Computed values

* heavily zinc-doped SiGe (F-43m, 1.5×10²¹ dopant atoms/cm³ on 6.25% of the germanium sites), neutral dopants arranged periodically in an ordered alloy, fixed undoped r2SCAN cell, without spin-orbit interaction: LAK on r2SCAN geometries (remark: not checked against measurements) doping-induced valence band edge shift (aligned at the host cores) 0.403 eV, spectral weight retained by the valence band edge 84 %, fraction of the valence band edge state on zinc 9.1 %, doping-induced conduction band edge shift (aligned at the host cores) 0.174 eV, band-unfolding weight of the CBM state 97 %, percentage contribution of zinc to the conduction band minimum (CBM) 2.0 %
* Zn-substituted Si (Fd-3m, dopant site fraction 3.12%, dopant density 1.5×10²¹ cm⁻³), without spin-orbit coupling, periodic arrangement of neutral dopant atoms, undoped bulk r2SCAN cell dimensions: TASK on r2SCAN geometries (remark: not checked against measurements) doping-induced valence band edge shift (aligned at the host cores) 0.486 eV, spectral weight retained by the valence band edge 78 %, fraction of the valence band edge state on zinc 11 %, doping-induced conduction band edge shift (aligned at the host cores) 0.190 eV, band-unfolding weight of the CBM state 97 %, percentage contribution of zinc to the conduction band minimum (CBM) 2.5 %
* anatase TiO2 (I41/amd) with F on 1.56% of the O sites (9.1×10²⁰ cm⁻³), periodic array of neutral dopants, at the undoped r2SCAN lattice, no spin-orbit coupling: TASK on r2SCAN geometries (remark: not checked against measurements) doping-induced valence band edge shift (aligned at the host cores) -0.050 eV, spectral weight retained by the valence band edge 97 %, fraction of the valence band edge state on fluorine 0.1 %, doping-induced conduction band edge shift (aligned at the host cores) 0.039 eV, band-unfolding weight of the CBM state 99 %, percentage contribution of fluorine to the conduction band minimum (CBM) 0.0 %
* GaN (P63mc) with Al on 1.39% of the Ga sites (6.1×10²⁰ cm⁻³), periodic array of neutral dopants, at the undoped r2SCAN lattice, no spin-orbit coupling: r2SCAN (remark: not checked against measurements) doping-induced valence band edge shift (aligned at the host cores) -0.011 eV, spectral weight retained by the valence band edge 99 %, fraction of the valence band edge state on aluminum 0.1 %, doping-induced conduction band edge shift (aligned at the host cores) 0.013 eV, band-unfolding weight of the CBM state 100 %, percentage contribution of aluminum to the conduction band minimum (CBM) 0.2 %
* GaAs (F-43m) with Sn on 6.25% of the As sites (1.4×10²¹ cm⁻³), periodic array of neutral dopants, at the undoped r2SCAN lattice, no spin-orbit coupling: LAK on r2SCAN geometries (remark: not checked against measurements) doping-induced valence band edge shift (aligned at the host cores) 0.387 eV, spectral weight retained by the valence band edge 78 %, fraction of the valence band edge state on tin 17 %, doping-induced conduction band edge shift (aligned at the host cores) 0.153 eV, band-unfolding weight of the CBM state 86 %, percentage contribution of tin to the conduction band minimum (CBM) 1.1 %
* MgZnO$_2$ (Pmc21) with 12.5% of the Zn sites occupied by Al (2.6×10²¹ cm⁻³), neutral dopants arranged periodically in an ordered alloy, fixed undoped r2SCAN cell, without spin-orbit interaction: LAK on r2SCAN geometries (remark: not checked against measurements) doping-induced valence band edge shift (aligned at the host cores) -0.092 eV, spectral weight retained by the valence band edge 78 %, fraction of the valence band edge state on aluminum 0.1 %, doping-induced conduction band edge shift (aligned at the host cores) -0.075 eV, band-unfolding weight of the CBM state 99 %, percentage contribution of aluminum to the conduction band minimum (CBM) 2.4 %
* AlAs (F-43m) with Cd on 3.12% of the Al sites (6.8×10²⁰ cm⁻³), periodic array of neutral dopants, at the undoped r2SCAN lattice, no spin-orbit coupling: LAK on r2SCAN geometries (remark: not checked against measurements) doping-induced valence band edge shift (aligned at the host cores) 0.163 eV, spectral weight retained by the valence band edge 79 %, fraction of the valence band edge state on cadmium 6.1 %, doping-induced conduction band edge shift (aligned at the host cores) 0.052 eV, band-unfolding weight of the CBM state 98 %, percentage contribution of cadmium to the conduction band minimum (CBM) 1.3 %
* GaAlAs$_2$:Zn (P-4m2, 12.5% of Al sites, [Zn] = 1.4×10²¹ cm⁻³), neutral dopants arranged periodically in an ordered alloy, fixed undoped r2SCAN cell, without spin-orbit interaction: LAK on r2SCAN geometries (remark: not checked against measurements) doping-induced valence band edge shift (aligned at the host cores) 0.177 eV, spectral weight retained by the valence band edge 93 %, fraction of the valence band edge state on zinc 4.1 %, doping-induced conduction band edge shift (aligned at the host cores) 0.077 eV, band-unfolding weight of the CBM state 99 %, percentage contribution of zinc to the conduction band minimum (CBM) 0.6 %